DFT results

7.5 F/nm² adsorbed on the initially bare 4H-SiC (11-20) surface (periodic surface cell, 1.07 nm² in area) was studied in r2SCAN+rVV10 (remark: from a provisional projection), where its mean ICOHP of the intact Si–C back bonds before modification, for surface Si bonded to 1 F of the added atoms equals -8.54 eV and its post-modification mean ICOHP of surviving back bonds to C at surface Si bonded to 1 added F equals -7.68 eV.